Calculated properties

| Crystal | Space group | Method | Calculated energy gap including spin-orbit interaction [eV] |
|---|---|---|---|
| CrTeSe4 | P2/m, #10 | r2SCAN+rVV10 | 0.00 |
| U2IrC2 | I4/mmm, #139 | DFT (r2SCAN) | 0.00 |
| Pt3CrO8 | P63mc, #186 | DFT (r2SCAN) | 0.00 |
| Pt2GaCrO8 | Cmmm | DFT (r2SCAN) | 0.00 |
| Sr2PtScO6 | C2/m | DFT (r2SCAN) | 0.00 |